At the r2SCAN meta-GGA level, the neutral Zr vacancy (next to 6 N) in tetragonal Zr2CN [P4/mmm, tetragonal] (supercell size: 48 atoms) shows a D(E) averaged from about 0.4 eV below to about 0.4 eV above EF of 0.202 states/eV per atom.
At the WC level, Bi substituting for Si in cubic MoSi [P213, cubic] (25% Bi-doped) shows a D(E) averaged from about 0.4 eV below to about 0.4 eV above EF of 0.604 states/eV per atom.
At the GFN1-xTB (tight binding) level, the neutral Si vacancy (site 1 of 3) in trigonal ordered Ge1.5Si1.5C [P3m1, trigonal] (supercell size: 32 atoms) shows a D(E) averaged from about 0.4 eV below to about 0.4 eV above EF of 0.191 states/eV per atom.
According to optB88-vdW, Se substituting for Br in a sheet of Ca2CuO2Br2 (1 out of 8) has a D(E) averaged from about 0.4 eV below to about 0.4 eV above EF of 0.175 states/eV per atom.
According to DFT (PBE), Co4HfZrSi2Ge2 [Amm2] has a D(E) averaged from about 0.4 eV below to about 0.4 eV above EF of 0.680 states/eV per atom and a Co4HfZrSi4–Co4HfZrGe4 mixing energy (Cmmm endmembers as reference) of 2.279 meV per atom.
According to DFT (PBEsol), the neutral C vacancy (next to 3 Ta and 3 Zr) in trigonal Zr2TaC3 [P-3m1, trigonal] (supercell size: 24 atoms) has a D(E) averaged from about 0.4 eV below to about 0.4 eV above EF of 0.262 states/eV per atom.
According to DFT (PBE), As substituting for C (site 5 of 7) in Si8C7Ge [Pm] (14.3% As) has a D(E) averaged from about 0.4 eV below to about 0.4 eV above EF of 0.100 states/eV per atom.
At the MS2 level, tetragonal WGeSi [I4mm, tetragonal] shows a D(E) averaged from about 0.4 eV below to about 0.4 eV above EF of 0.200 states/eV per atom.